DFT results

## adsorbate-free Al(111) surface, ordered monolayer of the phosphonic acid C12H27O3P (R-PO(OH)2 → RPO3H* + ½ H2, R = dodecyl), molecules packed at 4.84 per nm², 1 to a cell
optB88-vdW on rev-vdW-DF2 geometries results
remark: not checked against measurements; a thicker slab binds a little more weakly
reaction energy per molecule relative to the uncoated surface and gas-phase molecules (negative = favorable): -3.94 eV

## bare α-Al2O3(1-102), ordered monolayer of the carboxylic acid C5H10O2 (R-COOH → RCOO* + H*, R = butyl, H* on a surface anion), 4.11 molecules per nm², 1 per cell
optB88-vdW on rev-vdW-DF2 geometries results
remark: not checked against measurements
reaction energy per molecule relative to the uncoated surface and gas-phase molecules (negative = favorable): -3.50 eV

## bare Ru(0001), ordered monolayer of the phosphonic acid C10H6F17O3P (R-PO(OH)2 → RPO3H* + ½ H2, R = 1H,1H,2H,2H-perfluorodecyl), 2.27 molecules per nm², 1 per cell
optB88-vdW on rev-vdW-DF2 geometries results
remark: not checked against measurements
reaction energy per molecule relative to the uncoated surface and gas-phase molecules (negative = favorable): -2.76 eV

## pristine RuO2(110), ordered monolayer of the amine C6H7N (R-NH2 → RNH2*, R = phenyl), molecules packed at 5.1 per nm², 2 to a cell
r2SCAN+rVV10 on rev-vdW-DF2 geometries results
remark: not checked against measurements; r2SCAN+rVV10's magnetism here may be an artefact; without spin, though the layer may be magnetic
reaction energy per molecule relative to the uncoated surface and gas-phase molecules (negative = favorable): -1.59 eV

## adsorbate-free Ag(111) surface, ordered monolayer of the carboxylic acid C7H5F9O2 (R-COOH → RCOO* + ½ H2, R = 1H,1H,2H,2H-perfluorohexyl), molecules packed at 3.47 per nm², 1 to a cell
r2SCAN+rVV10 on rev-vdW-DF2 geometries results
remark: not checked against measurements
reaction energy per molecule relative to the uncoated surface and gas-phase molecules (negative = favorable): -0.98 eV
work function of the bare surface: 4.51 eV

## bare wurtzite ZnO(10-10), ordered monolayer of the thiol C11H25NS (R-SH → RS* + H*, R = 11-aminoundecyl, H* on a surface anion), molecules packed at 4.47 per nm², 3 to a cell
r2SCAN+rVV10 on rev-vdW-DF2 geometries results
remark: not checked against measurements
reaction energy per molecule relative to the uncoated surface and gas-phase molecules (negative = favorable): -2.90 eV

## bare θ-TaN(0001), ending in Ta, ordered monolayer of the carboxylic acid C11H5F17O2 (R-COOH → RCOO* + ½ H2, R = 1H,1H,2H,2H-perfluorodecyl), 2.69 molecules per nm², 1 per cell
BEEF-vdW on rev-vdW-DF2 geometries results
remark: not checked against measurements; the uncoated surface has a lower, rebuilt form; a carboxylate has bent over, and binds through its carbon too
reaction energy per molecule relative to the uncoated surface and gas-phase molecules (negative = favorable): -3.60 eV

## uncovered (110) surface of SnO2 with the rutile structure, ordered monolayer of the thiol C10H5F17S (R-SH → RS* + H*, R = 1H,1H,2H,2H-perfluorodecyl, H* on a surface anion), molecules packed at 2.33 per nm², 1 to a cell
optB88-vdW on rev-vdW-DF2 geometries results
remark: not checked against measurements; sensitive to the slab's thickness
reaction energy per molecule relative to the uncoated surface and gas-phase molecules (negative = favorable): -3.05 eV

## bare WC(0001), ending in W, ordered monolayer of the amine C10H6F17N (R-NH2 → RNH2*, R = 1H,1H,2H,2H-perfluorodecyl), molecules packed at 2.28 per nm², 1 to a cell
optB88-vdW on rev-vdW-DF2 geometries results
remark: not checked against measurements
reaction energy per molecule relative to the uncoated surface and gas-phase molecules (negative = favorable): -2.36 eV

## adsorbate-free Nb(110) surface, ordered monolayer of the thiol C10H5F17S (R-SH → RS* + ½ H2, R = 1H,1H,2H,2H-perfluorodecyl), molecules packed at 3.72 per nm², 2 to a cell
BEEF-vdW on rev-vdW-DF2 geometries results
remark: not checked against measurements
reaction energy per molecule relative to the uncoated surface and gas-phase molecules (negative = favorable): -3.20 eV
work function of the bare surface: 4.67 eV

## ZrO2(-111) (monoclinic, clean surface), ordered monolayer of the sulfonic acid C4H10O3S (R-SO3H → RSO3* + H*, R = butyl, H* on a surface anion), molecules packed at 2.25 per nm², 1 to a cell
optB88-vdW on rev-vdW-DF2 geometries results
remark: not checked against measurements
reaction energy per molecule relative to the uncoated surface and gas-phase molecules (negative = favorable): -3.50 eV

## uncovered (110) surface of GeO2 with the rutile structure, ordered monolayer of the thiol C8H18S (R-SH → RS* + H*, R = octyl, H* on a surface anion), molecules packed at 4.2 per nm², 3 to a cell
r2SCAN+rVV10 on rev-vdW-DF2 geometries results
remark: not checked against measurements; sensitive to the slab's thickness; not every molecule is bonded to the surface; protons moved, so the layer isn't quite the equation's product
reaction energy per molecule relative to the uncoated surface and gas-phase molecules (negative = favorable): -1.83 eV

## bare β-Mo2N(001), ordered monolayer of the thiol C4H10S (R-SH → RS* + ½ H2, R = butyl), molecules packed at 5.54 per nm², 1 to a cell
optB88-vdW on rev-vdW-DF2 geometries results
remark: not checked against measurements; r2SCAN+rVV10's magnetism here may be an artefact; the uncoated surface has a lower, rebuilt form
reaction energy per molecule relative to the uncoated surface and gas-phase molecules (negative = favorable): -2.36 eV

## adsorbate-free Cu(100) surface, ordered monolayer of the thiol C7H8S (R-SH → RS* + ½ H2, R = benzyl), molecules packed at 3.94 per nm², 2 to a cell
r2SCAN+rVV10 on rev-vdW-DF2 geometries results
remark: not checked against measurements; without the metal adatoms that real thiolates bind
reaction energy per molecule relative to the uncoated surface and gas-phase molecules (negative = favorable): -2.19 eV

## bare GaN(10-10), ordered monolayer of the phosphonic acid C10H6F17O3P (R-PO(OH)2 → RPO3H* + H*, R = 1H,1H,2H,2H-perfluorodecyl, H* on a surface anion), 2.03 molecules per nm², 1 per cell
optB88-vdW on rev-vdW-DF2 geometries results
remark: not checked against measurements; protons moved, so the layer isn't quite the equation's product
reaction energy per molecule relative to the uncoated surface and gas-phase molecules (negative = favorable): -6.38 eV

## pristine AlN(10-10), ordered monolayer of the carboxylic acid C12H25NO2 (R-COOH → RCOO* + H*, R = 11-aminoundecyl, H* on a surface anion), molecules packed at 2.59 per nm², 2 to a cell
BEEF-vdW on rev-vdW-DF2 geometries results
remark: not checked against measurements
reaction energy per molecule relative to the uncoated surface and gas-phase molecules (negative = favorable): -5.09 eV

## bare tetragonal SrTiO3(001), SrO-ended, ordered monolayer of the carboxylic acid C11H5F17O2 (R-COOH → RCOO* + H*, R = 1H,1H,2H,2H-perfluorodecyl, H* on a surface anion), molecules packed at 3.3 per nm², 1 to a cell
r2SCAN+rVV10 on rev-vdW-DF2 geometries results
remark: not checked against measurements
reaction energy per molecule relative to the uncoated surface and gas-phase molecules (negative = favorable): -3.23 eV

## pristine TiN(100), ordered monolayer of the carboxylic acid C7H5F9O2 (R-COOH → RCOO* + ½ H2, R = 1H,1H,2H,2H-perfluorohexyl), molecules packed at 2.8 per nm², 1 to a cell
r2SCAN+rVV10 on rev-vdW-DF2 geometries results
remark: not checked against measurements
reaction energy per molecule relative to the uncoated surface and gas-phase molecules (negative = favorable): -2.90 eV
work function of the bare surface: 2.80 eV

## bare Rh(111), ordered monolayer of the thiol C11H25NS (R-SH → RS* + ½ H2, R = 11-aminoundecyl), 4.02 molecules per nm², 1 per cell
BEEF-vdW on rev-vdW-DF2 geometries results
remark: not checked against measurements
reaction energy per molecule relative to the uncoated surface and gas-phase molecules (negative = favorable): -2.29 eV
work function of the bare surface: 5.36 eV

## adsorbate-free Pt(111) surface, ordered monolayer of the amine C18H39N (R-NH2 → RNH2*, R = octadecyl), molecules packed at 3.75 per nm², 1 to a cell
BEEF-vdW on rev-vdW-DF2 geometries results
remark: not checked against measurements
reaction energy per molecule relative to the uncoated surface and gas-phase molecules (negative = favorable): -1.86 eV
work function of the bare surface: 5.93 eV

## WO3(001) (monoclinic, clean surface), ordered monolayer of the phosphonic acid C11H26NO3P (R-PO(OH)2 → RPO3H* + H*, R = 11-aminoundecyl, H* on a surface anion), molecules packed at 1.84 per nm², 1 to a cell
BEEF-vdW on rev-vdW-DF2 geometries results
remark: not checked against measurements; protons moved, so the layer isn't quite the equation's product
reaction energy per molecule relative to the uncoated surface and gas-phase molecules (negative = favorable): -2.24 eV

## bare RuAl(110), ordered monolayer of the thiol C8H18S (R-SH → RS* + ½ H2, R = octyl), 3.19 molecules per nm², 2 per cell
r2SCAN+rVV10 on rev-vdW-DF2 geometries results
remark: not checked against measurements; r2SCAN+rVV10's magnetism here may be an artefact
reaction energy per molecule relative to the uncoated surface and gas-phase molecules (negative = favorable): -2.88 eV
work function of the bare surface: 4.82 eV

## adsorbate-free Ni(111) surface, ordered monolayer of the phosphonic acid C11H26NO3P (R-PO(OH)2 → RPO3H* + ½ H2, R = 11-aminoundecyl), molecules packed at 4.81 per nm², 1 to a cell
rev-vdW-DF2 results
remark: not checked against measurements
reaction energy per molecule relative to the uncoated surface and gas-phase molecules (negative = favorable): -2.43 eV
reaction energy per unit area relative to the uncoated surface and gas-phase molecules (negative = favorable): -11.7 eV/nm²
work function of the bare surface: 5.36 eV

## adsorbate-free Re(0001) surface, ordered monolayer of the amine C10H6F17N (R-NH2 → RNH2*, R = 1H,1H,2H,2H-perfluorodecyl), molecules packed at 3.81 per nm², 1 to a cell
optB88-vdW on rev-vdW-DF2 geometries results
remark: not checked against measurements
reaction energy per molecule relative to the uncoated surface and gas-phase molecules (negative = favorable): -2.17 eV